First-principles data

* Ti6TaIn5 [Cmmm], (010) surface, 13.1 Å film: r²SCAN vacuum work function 4.36 eV
* Pt-Ag compound PtAg, film with its surfaces parallel to the (110) planes, film thickness ~8 Å, {100}-oriented with respect to the parent cubic axes, Cd in place of the outermost Ag: PBEsol (remark: doubtful) vacuum work function 4.78 eV
* orthorhombic Ta-Pd-Cu compound TaPd<sub>6</sub>Cu<sub>5</sub> (010) [#65], 5.9 Å thick: PBEsol vacuum work function 4.75 eV
* cubic Ir-Co-Ga compound IrCo<sub>2</sub>Ga (110) [#216], 8.2 Å thick: HSE12s vacuum work function 4.70 eV